Computed values

Q: What does transition-state theory on HSE06-D3(BJ)//r2SCAN+rVV10 with a CCSD(T) cluster correction give for the reaction Si-H* + Ge2H6 → Si-GeH3* + GeH4 (ligand exchange on a hydrogen-ended surface; GeH3 = germyl) on Si(100)-(2×1) with a monolayer of hydrogen (one H on every dimerized Si) (periodic cell with a 1.18 nm² cross section) (remark: not checked against measurements)?
A: The log10 of the rate constant of crossing the barrier in s⁻¹ (from the adsorbed state, 300 °C) is -10.7 and the log10 of the rate constant of crossing the barrier in s⁻¹ (from the adsorbed state, 400 °C) is -7.2.

Task: estimate the r2SCAN meta-GGA result for polar orthorhombic (Pca21) Hf0.25Zr0.75O2 with La on 6.25% of the cation sites and compensating vacancies on 1.56% of the O sites (stress-free, one quasi-random Zr23Hf7La2O63 cell, single domain, axis 1 the long one and 3 along the polarization as counted from fluorite) (remark: not checked against measurements).
Answer: piezoelectric constant d33 -2.0 pm/V, piezoelectric constant d31 -4.0 pm/V, piezoelectric constant d32 -3.2 pm/V, piezoelectric constant d15 -5.5 pm/V, piezoelectric constant d24 7.5 pm/V and piezoelectric constant d33,f of a clamped film (along c) -4.15 pm/V

Q: What does r2SCAN meta-GGA give for an O vacancy with 2 N in place of 2 O beside it near the interface of orthorhombic Hf0.5Zr0.5O2(100) on amorphous Al2O3 (0.7 Å into the amorphous Al2O3 from interface 1) (remark: one site in one model; one charge is only metastable; the glass itself may hold the carrier; the same calculation in HSE06 missed its lab check)?
A: The transition level above valence band of orthorhombic Hf0.5Zr0.5O2 (0/-1) is 4.60 eV and the transition level above valence band of orthorhombic Hf0.5Zr0.5O2 (-1/-2) is 4.80 eV.

Task: estimate the r2SCAN meta-GGA result for a Zn atom (bonded to 4 O; to 5 O without the defect; 1.96 Å from the defect) at an O vacancy holding one H (charge -1; as H on metal; the missing O was bonded to 1 In and 3 Zn; nearest metals In at 1.7 Å, Zn at 1.9 Å, Zn at 2.0 Å, Zn at 2.2 Å and Zn at 3.1 Å) in amorphous In-Zn mixed oxide with a molar In-to-Zn ratio of 1:3 (remark: not checked against measurements; a learned potential made the glass; it may ionize in a larger cell; metals trap two of the electrons, and in HSE06 such forms are almost never as stable as charge +1; without the cell's charged background, about 0.2 eV higher per unit of positive charge; with the core hole its sign may differ).
Answer: initial-state Zn 1s binding-energy shift (relative to its element's mean in the defect-free film) 0.52 eV and initial-state Zn 1s binding-energy shift (relative to the same atom without the defect) 0.51 eV

Q: What does PBE0-D3(BJ)/SMD//B3LYP-D4 give for the aqueous cleavage of the Ge-H bond of GeH(SiH3)2-H (a cluster model of SiGe) by HF with H3O⁺ (3 further explicit waters, etchant at 1 mol/L, its parts already together, direct path with no adduct) (remark: this method missed its lab check; ωB97M-V's barriers for Ge and SiGe are far above those from measured etch rates)?
A: The Gibbs energy barrier at 25 °C (largest rise from the reactants or any minimum reached first) is 134.9 kJ/mol and the log10 of the Eyring rate per bond in s⁻¹ (25 °C, 1 mol/L of preassociated etchant) is -10.8.

Task: estimate the HSE06 on r2SCAN+rVV10 geometries result for antipolar o-ZrO2 (Pbca) with 3.12% of cation sites occupied by Ge and 3.12% by Ce (cell and ions relaxed to zero stress, single Zr30GeCeO64 SQS cell) (remark: not checked against measurements).
Answer: energy relative to the polar Pca21 phase 14.1 meV per formula unit

Q: What does RPBE//rev-vdW-DF2 give for the elementary step CH2CH2C(O)CHCCCH* + * → CH2CH2CO* + CHCCCH* on Ir(100) (remark: not checked against measurements)?
A: The reaction energy (each species adsorbed separately) is -0.64 eV.

Q: What does r2SCAN meta-GGA give for an In atom (with a share of the trapped electrons; neighbours O at 2.07, 2.16, 2.24 and 2.38 Å; nearest metal In at 2.90 Å; 3.94 Å from the defect) at interstitial H (charge -1; as a hydroxyl; nearest metals Zn at 2.3 Å, Zn at 2.4 Å, Zn at 2.5 Å, In at 2.9 Å and Zn at 2.9 Å) in a-In–Ga–Zn–O with cation ratio In:Ga:Zn = 5:1:6 (remark: a learned potential made the glass; it may ionize in a larger cell; metals trap two of the electrons, and in HSE06 such forms are almost never as stable as charge +1; includes a lasting rearrangement of the glass)?
A: The gain of s electrons in the atom's sphere (relative to the same atom without the defect) is 0.15.